## CdLi₄N₂ (C2/m), +1.2% biaxial strain in the (0001) plane
MN15-L results
remark: doubtful
optical constant k at λ = 589 nm: 0.384